Q: What does PW91 give for LiInTe2 (space group P3m1)?
A: The average volume per atom is 33.9 A^3/atom.

Q: What does r²SCAN+rVV10 give for bcc cobalt (remark: doubtful: the cell is unstable against strain in DFT)?
A: The bulk elastic modulus is 213 GPa.
Experiment gives Co (hcp, P63/mmc) a bulk modulus of 191.4 GPa.

Q: What does optB88-vdW give for InBGaAl2N5 (space group R3m) (remark: doubtful: it includes the strain energy of another functional's geometry)?
A: The formation enthalpy is -0.74 eV per atom.

Q: What does PBE give for fluorite-type nickel disilicide?
A: The DOS at EF is 0.296 states/eV per atom and the Fermi-surface average of vF is 6.865 10⁵ m/s.

Q: What does r2SCAN give for orthorhombic WTiS4 (space group Imma) (at 5 GPa) (remark: doubtful: the average over energy may be far from the value at the Fermi level itself, and can even change the other way)?
A: The electronic density of states near the Fermi level (within about 0.4 eV) is 0.448 states/eV per atom.

Task: estimate the PBE+D3(BJ) result for In6Ga2Te3Se5 (space group Pm) (-2% biaxial strain in the (001) plane) (remark: doubtful: the gap is so narrow that the bands may be inverted).
Answer: electron effective mass m* 0.08 m_e

Q: What does PBE+D4 give for rhombohedral Ga4AlP2As3 (space group R3m) (under biaxial strain of -2.25% in the (0001) plane)?
A: The strain energy per atom is 12.29 meV per atom and the mean in-plane stress (negative in compression) is -4.235 GPa.

Q: What does r2SCAN give for orthorhombic Hf3SnO8 (space group Amm2)?
A: The formation enthalpy is -3.34 eV per atom.

Q: What does PBE give for Zr3Ga2 (space group P4/mbm) (on the lattice of Nb3Ga2)?
A: The mean nearest-neighbour distance is 2.574 Å and the average Zr-site bond length (first coordination sphere) is 2.723 Å.

Task: estimate the AM05 result for trigonal Fe3Co2Mn (space group P-3m1) (under biaxial strain of -1% in the (10-10) plane).
Answer: electronic density of states near the Fermi level (within about 0.2 eV) 1.040 states/eV per atom, spin polarization near EF 28.02 % and maximum local spin moment 2.522 Bohr magnetons

Q: What does SCAN give for orthorhombic Hf2TiVN4 (space group Cmmm) (biaxially strained by +2% in the (001) plane, cell otherwise fixed) (remark: doubtful)?
A: The total magnetic moment per atom is 0.19 μ_B/atom.

Q: What does PBEsol give for Ti4FeIr2Cu (space group R-3m)?
A: The electronic density of states near the Fermi level (within about 0.2 eV) is 0.769 states/eV per atom, the spin polarization near EF is 29.59 % and the maximum local spin moment is 0.846 Bohr magnetons.

Task: estimate the PBE result for tetragonal ScGe2NbO8 (space group I-4) (-1% uniaxial strain parallel to [001]) (remark: doubtful).
Answer: harmonic mean of the directional hole effective masses 4.044 m_e

Q: What does MACE-MPA-0 (machine-learned potential) give for tetragonal Ga2PN (space group P-4m2) (at 4 GPa) (remark: without LO-TO splitting)?
A: The top zone-centre optical mode is 361 1/cm.

Task: estimate the PBEsol result for tetragonal B4SbAs2P (space group P-42m).
Answer: theoretical density 5.104 g cm⁻³, mean nearest-neighbour distance 2.048 Å, cell parameter a 4.833 Å, unit cell dimension c 4.817 Å and mean distance between the boron site and the 4 closest atoms 2.092 Å

Task: estimate the RPBE+D3 result for ZnSnO2 (space group P4mm) (remark: doubtful).
Answer: electron effective mass m* 0.32 m_e

Q: What does GLLB-SC give for monoclinic GeSiN2O (space group Cc) (-2% uniaxial strain parallel to [010]) (remark: doubtful)?
A: The harmonic mean of the directional hole effective masses is 2.117 m_e.

Q: What does PBEsol+D3(BJ) give for rhombohedral BeHg2Mg2Te5 (space group R3m)?
A: The average volume per atom is 30.2 A^3/atom.

Task: estimate the PBE result for Co2RhNiP2 (space group P-62m) (+2% uniaxial strain along [0001], other dimensions held) (remark: doubtful).
Answer: electronic density of states near the Fermi level (within about 0.4 eV) 0.806 states/eV per atom and spin polarization near EF -51.63 %

Task: estimate the PBE+D3(BJ) result for CuAuSn (space group I4/mmm) (-4.5% biaxial strain in the (110) plane).
Answer: electronic density of states near the Fermi level (within about 0.2 eV) 0.336 states/eV per atom

Task: estimate the PBE result for trigonal CdHgZnS3 (space group P3m1) (biaxially strained by +2% in the (0001) plane, cell otherwise fixed).
Answer: strain energy per atom 6.655 meV per atom and mean in-plane stress (negative in compression) 2.311 GPa

Task: estimate the PBE+D3(BJ) result for tetragonal BaLiTeF (space group P4/nmm).
Answer: c13 32.39 GPa, c33 48.46 GPa, c44 34.19 GPa, VRH Poisson's ratio 0.252, vL (polycrystal) 3.898 km s⁻¹ and transverse wave speed cT in a polycrystalline solid 2.244 km s⁻¹

Task: estimate the rev-vdW-DF2 result for a two-dimensional crystal of germanium telluride.
Answer: harmonic mean of the directional hole effective masses 0.140 m_e

Q: What does PBEsol give for NaPSe2 (space group C2/m)?
A: The electron effective mass m* is 0.47 m_e.

Q: What does PET-MAD-S 1.6 (machine-learned potential) give for NiB (space group Cmcm) (-0.75% uniaxial strain along [001]) (remark: without LO-TO splitting)?
A: The top zone-centre optical mode is 743 1/cm.

Q: What does MACE-MPA-0 (machine-learned potential) give for cubic PbLi2Sn (space group Fm-3m) ([110], [001] shear strain component = +3%) (remark: without LO-TO splitting)?
A: The top zone-centre optical mode is 264 1/cm.

Q: What does PBE+D3(BJ) give for hexagonal TiMoSe4 (space group P-6m2)?
A: The theoretical density is 6.271 g cm⁻³, the mean nearest-neighbour distance is 2.540 Å, the cell parameter a is 3.356 Å, the unit cell dimension c is 12.48 Å and the mean distance between the molybdenum site and the 6 closest atoms is 2.542 Å.

Q: What does PBEsol+D3(BJ) give for zinc-blende ZnSe (space group F-43m) (under biaxial strain of +2% in the (111) plane)?
A: The strain energy per atom is 6.239 meV per atom and the mean in-plane stress (negative in compression) is 2.258 GPa.

Task: estimate the SevenNet-l3i5 (machine-learned potential) result for orthorhombic Ni3Pd (space group Pmmn).
Answer: bulk elastic modulus 192 GPa

Q: What does PBE give for monoclinic Y2AlN3 (space group C2/m)?
A: The harmonic mean of the directional hole effective masses is 0.343 m_e.

Q: What does PBE give for orthorhombic Hf3Mn2Cu9P7 (space group Amm2)?
A: The formation enthalpy is -0.38 eV per atom.

Q: What does SevenNet-l3i5 (machine-learned potential) give for monoclinic PdNi7Ge7Si (space group Pm) (under biaxial strain of -1.6% in the (001) plane)?
A: The average volume per atom is 13.7 A^3/atom.